1. NbZrN2 [P-6m2, no. 187], V_N× defect, 36-atom cell: PBE mean density of states in a window of roughly ±0.4 eV centred on EF 0.406 states/eV per atom
2. ordered Zr0.5Ti0.5Se1.5Te0.5 [Pm, no. 6], Al_Ti defect, 1 in 4: r²SCAN+D3(BJ) mean density of states in a window of roughly ±0.4 eV centred on EF 0.215 states/eV per atom